| Formula | Case | Method | Remark | Thermodynamic transition level ε(+1/0) relative to the Si valence band maximum [eV] |
|---|---|---|---|---|
| H interstitial near the Si(001) interface with HfSiO4 | lower Si(001)/a-HfSiO4 interface 2, 0.2 Å into the HfSiO4, coordinated to 1 O at q = +1, to 1 Si at q = -1 | TASK | one site in one model; its depth differs with its charge; the same calculation in HSE06 missed its lab check | 0.17 |
| interstitial H near the interface of SiO2 on Si(110) | 3.0 Å into the amorphous SiO2 from interface 2, bonded to 1 O at charge +1, bonded to 1 Si at charge -1 | r2SCAN | one site in one model; one charge is only metastable; its rebonding leaves an atom further out short of a bond; the H stays a proton, with its electrons on the stack's own atoms; the same calculation in HSE06 missed its lab check | 1.07 |